1. Cs$_2$SiH$_6$ (P$\bar{3}$m1): EV93 mean electronic dielectric constant ε$_∞$ 2.980, orientationally averaged refractive index in the long-wavelength limit 1.726, birefringence (n$_e$ − n$_o$) -0.100
2. H3CdSeBr3 (P1): rev-vdW-DF2 average volume per atom 23.4 Å³/atom